HSEsol run on PSCl (space group P3m1, #156) finished: calculated smallest direct gap = 1.770 eV
HSE06 run on Mo₃CuAl₂ (space group P2/m, #10) (remark: doubtful: it includes the strain energy of another functional's geometry) finished: energy of formation = 0.0 eV per atom
LDA run on K₂PbSTe (space group P2₁/m, #11) (remark: doubtful: it includes the strain energy of another functional's geometry) finished: energy of formation = -0.8 eV per atom
r2SCAN+D3(BJ) run on WMoS4 (space group P-6m2), +4.5% biaxial strain in the (0001) plane finished: lattice constant a = 3.311 Å, lattice constant c = 12.16 Å, density = 5.865 g/cm³, mean distance to the nearest neighbour = 2.438 Å, shortest distance from S to its first shell of neighbours = 2.437 Å, longest distance from S to its first shell of neighbours = 2.440 Å
Stillinger-Weber (force field) run on CdHgZn₆Te₈ (space group P3m1, #156) finished: bulk modulus = 50 GPa
rVV10 run on Mg₂Al₂Te₄Se (space group P3̄m1, #164), -1% [11̄00] uniaxial strain finished: volume = 29 Å³ per atom
HSE06 run on Li₂CdF₆ (space group Fm3̄m, #225) finished: lowest optical phonon at the zone centre (negative if imaginary) = -238.2 cm⁻¹
EAM (force field) run on Pt₈PdAu₃ (space group C2/m, #12) finished: shear modulus (Hill average) = 42.56 GPa, Young's modulus (Hill average) = 120.2 GPa, highest zone-centre vibration of the computed cell = 166.7 cm⁻¹, energy of mixing from Pt2Pd and Pt2Au in the I4/mmm structure = -0.264 meV/atom, Poisson's ratio (Hill average) = 0.412, longitudinal speed of sound in a polycrystal = 3.763 km/s
PBEsol run on BaPbTe₂ (space group R3m, #160) finished: elastic Debye temperature = 161.0 K
LDA run on InGa₃BNP₄ (space group Cm, #8) (remark: doubtful: it includes the strain energy of another functional's geometry) finished: energy of mixing from Ga4BNP4 and In4BNP4 in the Cm structure = 15.42 meV/atom
r2SCAN run on Pt2Cd (space group P-3m1) finished: density = 17.05 g/cm³, mean distance to the nearest neighbour = 2.820 Å, lattice constant a = 2.866 Å, lattice constant c = 6.880 Å, mean distance from the Cd site to its 12 nearest neighbours = 2.843 Å
PET-OMat-S (machine-learned potential) run on Ba₃SrAg₄Se₆ (space group Cm, #8), under biaxial strain of -1.5% in the (100) plane finished: energy relative to the unstrained cell = 3.017 meV/atom, mean in-plane stress, positive in tension = -1.169 GPa
r2SCAN run on ordered ZnSe₀.₅Te₀.₅ (space group Pmm2, #25) (remark: without LO-TO splitting) finished: top optical phonon = 224 cm⁻¹
LDA run on NaGeAs (space group P3m1, #156) finished: calculated smallest direct gap = 0.505 eV
HSE06 run on Mo₂RhNi (space group P4/mmm, #123) finished: calculated band gap = 0.0 eV
rev-vdW-DF2+SOC run on Mn3Te4 (space group R-3m) finished: net moment = 1.8 μB per atom
r2SCAN run on orthorhombic MgSiN₂, -1.2% [100] uniaxial strain finished: energy relative to the unstrained cell = 1.231 meV/atom, uniaxial stress, positive in tension = -3.077 GPa
AM05 run on Ga₅Si (space group P6̄2m, #189) finished: calculated band gap = 0.0 eV
PBEsol run on KAuICl (space group Cm) finished: highest zone-centre vibration of the computed cell = 321.1 cm⁻¹, energy of mixing from KAuCl2 and KAuI2 in the R-3m structure = 6.173 meV/atom
PET-MAD-S 1.6 (machine-learned potential) run on ordered CdS₀.₆Se₀.₄ (space group R3̄m, #166) finished: energy of formation = -0.7 eV per atom
DSH run on CaZrN₂ (space group P4/nmm, #129) finished: calculated smallest direct gap = 3.037 eV
MS-PBEl run on TaRhPt (space group P63/mmc) finished: density of states within about 0.2 eV of the Fermi level = 0.595 states/eV per atom
rVV10 run on Ba2SnI6 (space group C2/m) finished: shear modulus (Hill average) = 6.16 GPa, Young's modulus (Hill average) = 16.39 GPa, Poisson's ratio (Hill average) = 0.330
r2SCAN run on In₂Al₂NAs₃ (space group Cm, #8) finished: energy of formation = -0.4 eV per atom